{"formula": "Ba2AuSb", "sg": "#225", "case": "hole carriers", "xc": "r2SCAN + spin-orbit coupling", "remark": "The undoped crystal's own electrons and holes change the coefficient by 10 μV/K or more up to 10¹⁹ per cm³ at 900 K, and the second set's often at heavier doping and lower temperature too. Those values hang on the gap, and on giving electrons and holes the same relaxation time. r2SCAN usually makes a gap too narrow. HSE06 gives these bands a gap of 0.90 eV", "thermoelectric power at 300 K and a carrier density of 1e+18 cm⁻³ [μV/K]": 524, "thermoelectric power at 300 K and a carrier density of 1e+19 cm⁻³ [μV/K]": 328, "thermoelectric power at 300 K and a carrier density of 1e+20 cm⁻³ [μV/K]": 150, "thermoelectric power at 300 K and a carrier density of 1e+21 cm⁻³ [μV/K]": 66}
{"formula": "TlSbP2S6", "sg": "#4", "case": "hole carriers", "xc": "r2SCAN + spin-orbit coupling", "thermoelectric power at 300 K and a carrier density of 1e+18 cm⁻³ [μV/K]": 655, "thermoelectric power at 300 K and a carrier density of 1e+19 cm⁻³ [μV/K]": 457, "thermoelectric power at 300 K and a carrier density of 1e+20 cm⁻³ [μV/K]": 267, "thermoelectric power at 300 K and a carrier density of 1e+21 cm⁻³ [μV/K]": 92}